First-principles data

compound & case & functional & remark & result \\
\hline
isolated F⁰–F⁰ atom pair & lowest state found, E(AB) − E(A) − E(B) & scalar-relativistic PBE0 & not checked against measurements & interatomic potential energy U(r) at r = 0.07 Å 10526.0 eV; interatomic potential energy U(r) at r = 0.1 Å 6251.6 eV; interatomic potential energy U(r) at r = 0.125 Å 4378.1 eV; interatomic potential energy U(r) at r = 0.15 Å 3215.8 eV; interatomic potential energy U(r) at r = 0.2 Å 1932.6 eV; interatomic potential energy U(r) at r = 0.25 Å 1265.9 eV \\
an isolated pair of neutral Ca and Au atoms & lowest electronic state found, relative to the separate atoms & scalar-relativistic ωB97M-V & not checked against measurements & interatomic potential energy U(r) at r = 1.3 Å 42.51 eV; interatomic potential energy U(r) at r = 1.4 Å 27.74 eV; interatomic potential energy U(r) at r = 1.5 Å 18.14 eV; interatomic potential energy U(r) at r = 1.6 Å 11.65 eV; interatomic potential energy U(r) at r = 1.8 Å 4.284 eV; interatomic potential energy U(r) at r = 2 Å 0.772 eV \\
Ga–Ir pair (neutral atoms, isolated) & lowest state found, E(AB) − E(A) − E(B) & scalar-relativistic PBE0 & not checked against measurements; lacks spin-orbit coupling, which matters here & interatomic potential energy U(r) at r = 1 Å 176.8 eV; interatomic potential energy U(r) at r = 1.1 Å 110.4 eV; interatomic potential energy U(r) at r = 1.2 Å 69.28 eV; interatomic potential energy U(r) at r = 1.3 Å 43.14 eV; interatomic potential energy U(r) at r = 1.4 Å 26.25 eV; interatomic potential energy U(r) at r = 1.5 Å 15.35 eV \\
B–N pair (neutral atoms, isolated) & lowest state found, E(AB) − E(A) − E(B) & scalar-relativistic ωB97M-V & not checked against measurements & interatomic potential energy U(r) at r = 0.05 Å 7370.3 eV; interatomic potential energy U(r) at r = 0.07 Å 4737.7 eV; interatomic potential energy U(r) at r = 0.1 Å 2870.7 eV; interatomic potential energy U(r) at r = 0.125 Å 2045.2 eV; interatomic potential energy U(r) at r = 0.15 Å 1516.6 eV; interatomic potential energy U(r) at r = 0.2 Å 896.2 eV \\
Al–Y pair (neutral atoms, isolated) & lowest state found, E(AB) − E(A) − E(B) & scalar-relativistic CCSD(T) & not checked against measurements & interatomic potential energy U(r) at r = 0.6 Å 584.5 eV; interatomic potential energy U(r) at r = 0.7 Å 351.3 eV; interatomic potential energy U(r) at r = 0.8 Å 228.0 eV; interatomic potential energy U(r) at r = 0.9 Å 156.1 eV; interatomic potential energy U(r) at r = 1 Å 108.0 eV; interatomic potential energy U(r) at r = 1.1 Å 74.54 eV \\
Co–Xe pair (neutral atoms, isolated) & lowest state found, E(AB) − E(A) − E(B) & scalar-relativistic LDA & not checked against measurements & interatomic potential energy U(r) at r = 2.2 Å -0.097 eV; interatomic potential energy U(r) at r = 2.4 Å -0.172 eV; interatomic potential energy U(r) at r = 2.6 Å -0.298 eV; interatomic potential energy U(r) at r = 2.8 Å -0.298 eV \\
an isolated pair of neutral N and Co atoms & lowest electronic state found, relative to the separate atoms & scalar-relativistic CCSD(T) & not checked against measurements; less sure, as one determinant describes the pair poorly & interatomic potential energy U(r) at r = 0.45 Å 548.3 eV \\
an isolated pair of neutral B and Zn atoms & lowest electronic state found, relative to the separate atoms & scalar-relativistic r2SCAN & not checked against measurements & interatomic potential energy U(r) at r = 0.35 Å 851.8 eV; interatomic potential energy U(r) at r = 0.4 Å 615.4 eV; interatomic potential energy U(r) at r = 0.45 Å 451.3 eV; interatomic potential energy U(r) at r = 0.5 Å 331.8 eV; interatomic potential energy U(r) at r = 0.6 Å 179.8 eV; interatomic potential energy U(r) at r = 0.7 Å 102.1 eV \\
an isolated pair of neutral C and V atoms & lowest electronic state found, relative to the separate atoms & scalar-relativistic LDA & not checked against measurements & interatomic potential energy U(r) at r = 0.1 Å 10046.8 eV; interatomic potential energy U(r) at r = 0.125 Å 7039.3 eV; interatomic potential energy U(r) at r = 0.15 Å 5173.4 eV; interatomic potential energy U(r) at r = 0.2 Å 3021.1 eV; interatomic potential energy U(r) at r = 0.25 Å 1880.7 eV; interatomic potential energy U(r) at r = 0.3 Å 1234.7 eV \\
Mg–Y pair (neutral atoms, isolated) & lowest state found, E(AB) − E(A) − E(B) & scalar-relativistic r2SCAN & not checked against measurements & interatomic potential energy U(r) at r = 3 Å -0.254 eV \\
Pd–Lu pair (neutral atoms, isolated) & lowest state found, E(AB) − E(A) − E(B) & scalar-relativistic r2SCAN & not checked against measurements & interatomic potential energy U(r) at r = 1.4 Å 29.13 eV; interatomic potential energy U(r) at r = 1.5 Å 16.41 eV; interatomic potential energy U(r) at r = 1.6 Å 8.379 eV; interatomic potential energy U(r) at r = 1.8 Å 0.235 eV; interatomic potential energy U(r) at r = 2 Å -2.768 eV; interatomic potential energy U(r) at r = 2.2 Å -3.660 eV \\
S–Tc pair (neutral atoms, isolated) & lowest state found, E(AB) − E(A) − E(B) & scalar-relativistic CCSD(T) & not checked against measurements & interatomic potential energy U(r) at r = 1.3 Å 24.41 eV; interatomic potential energy U(r) at r = 1.4 Å 13.59 eV; interatomic potential energy U(r) at r = 1.5 Å 6.809 eV; interatomic potential energy U(r) at r = 1.6 Å 2.486 eV; interatomic potential energy U(r) at r = 1.8 Å -1.978 eV; interatomic potential energy U(r) at r = 2 Å -3.651 eV \\